| compound | symmetry | system | method | remark | result |
|---|---|---|---|---|---|
| Ba | Fm-3m | (111) surface, 14.3 Å film | PBEsol | - | surface energy 0.35 J m⁻² |
| CoNiSi2 | Pmc21 | (110) surface, 11.0 Å film | PBEsol | - | theoretical band-gap energy 0.00 eV |
| Si4GeC3 | P-43m | - | r2SCAN | doubtful | density of electronic states g(E) within roughly 0.4 eV on either side of the Fermi level 0.089 states/eV per atom |
| CsAsF6 | R-3 | - | r2SCAN | - | cell volume per atom 16.7 Å3/atom |
| ordered Sn0.5Si0.5 | P1 | - | PBEsol | - | density ρ 5.135 g cm⁻³; mean nearest-neighbour distance 2.490 Å; a-axis lattice constant 6.141 Å; lattice parameter b 6.312 Å; unit-cell edge length c 6.312 Å; Si–neighbour distance averaged over the 4 closest atoms 2.561 Å |
| WMo2S3Se3 | Cm | - | GLLB-SC | - | theoretical band-gap energy 1.19 eV |
| ScGaGeSiO7 | P1 | - | PBEsol | - | electron effective mass m* 0.44 m_e |
| Sn6GeSi5 | P1 | point defect V_Si^0 (site 1 of 5), supercell size: 24 atoms | r2SCAN | - | average outward breathing displacement of the defect's nearest neighbours -0.468 Å; greatest distance moved by any host atom 2.055 Å |
| 2H-WSSe | P6_3mc | 2D slab, 3-layer-thick film | PBE | doubtful | ionisation energy 5.68 eV |
| ordered In0.5Ga0.5S0.5Se0.5 | R3m | - | HSE06@PBE | - | theoretical smallest direct gap 1.056 eV |
| K3Zn2HgSb3 | R32 | - | PBE | - | density ρ 4.396 g cm⁻³; mean nearest-neighbour distance 3.026 Å; a-axis lattice constant 8.087 Å; unit-cell edge length c 16.29 Å; Hg–neighbour distance averaged over the 3 closest atoms 2.817 Å; Zn–neighbour distance averaged over the 3 closest atoms 2.637 Å |
| ordered Hg0.25Zn0.75S | P-4m2 | point defect Sb_Hg, biaxially strained by +1.2% in the ordered crystal's own (001) plane, 1 out of 4 | PBEsol | - | a-axis lattice constant 3.903 Å; unit-cell edge length c 11.13 Å; mean dopant–neighbour distance over the 4 closest atoms 2.681 Å; ΔV_atom/V_atom 1.992 % |
| Hg2ZnSSe2 | Cm | - | PBE | - | a-axis lattice constant 14.01 Å; lattice parameter b 4.224 Å; unit-cell edge length c 6.024 Å; density ρ 6.765 g cm⁻³; mean nearest-neighbour distance 2.484 Å; interaxial angle β in the conventional cell 115.3 ° |
| NbV3O10 | Pm | - | HSEsol | - | theoretical band-gap energy 2.40 eV |
| akimotoite (magnesium metasilicate) | R-3 | (0001) slab, film 18.3 angstroms in thickness | PBEsol | - | ionisation energy 5.18 eV |
| Co5NiP3 | Amm2 | - | PBE | - | density ρ 7.660 g cm⁻³; mean nearest-neighbour distance 2.205 Å; a-axis lattice constant 3.394 Å; lattice parameter b 9.973 Å; unit-cell edge length c 5.716 Å; Ni–neighbour distance averaged over the 4 closest atoms 2.233 Å |
| Li2CaSiO4 | I-42m | (100) surface, 12.6 Å film | r2SCAN | doubtful: the cell may not be fully relaxed | electron affinity (EA) 2.77 eV |
| ordered GaTe0.5Se0.5 | P6_3mc | point defect V_Te^0, supercell size: 32 atoms, reference: pure elements | SevenNet-l3i5+D3(BJ) (machine-learned potential) | - | ΔEf 1.98 eV |
| Y4Hf2TiSnO14 | C2/m | - | MACE-MPA-0 (machine-learned potential) | - | bulk elastic modulus 187 GPa |
| ordered W0.75Mo0.25SeTe | Pm | point defect Ta_W (next to 4 Se, 2 Te and 2 W), 1/6 substitution | LDA | doubtful: it includes the strain energy of another functional's geometry | substitution energy E_sub -0.74 eV |
| SrAuSi3 | I4mm | point defect Pd_Au, 1/5 substitution | vdW-DF-C09 | doubtful: it includes the strain energy of another functional's geometry | substitution energy E_sub -0.89 eV |
| GeSiC | P3m1 | (11-20) slab, film 8.2 angstroms in thickness | PBEsol | - | surface energy 1.11 J m⁻² |
| ordered In0.75Al0.25As0.25P0.5Sb0.25 | Ima2 | - | LDA | doubtful: the gap is so narrow that the bands may be inverted | hole eff. mass (directional harmonic avg.) 0.078 m_e |
| W2Mo | Cmmm | (010) surface, 9.5 Å film | r2SCAN | doubtful: it includes the strain energy of another functional's geometry | surface energy 3.94 J m⁻² |